Calculated properties

With r2SCAN meta-GGA, we obtain for AuGe12Si16P3 in P1 a stiffness coefficient c11 of 171 GPa, a stiffness coefficient c12 of 39.4 GPa, a stiffness coefficient c13 of 45.9 GPa, a stiffness coefficient c22 of 178 GPa, a stiffness coefficient c23 of 38.9 GPa and a stiffness coefficient c33 of 170 GPa.
Calculations on C20H18N2O6 in P-1 with r²SCAN+rVV10 yield a stiffness coefficient c44 of 19.6 GPa, a stiffness coefficient c55 of 6.9 GPa, a stiffness coefficient c66 of 7.9 GPa, a stiffness coefficient c14 of -1.4 GPa, a stiffness coefficient c15 of 0.0 GPa and a stiffness coefficient c16 of -2.1 GPa.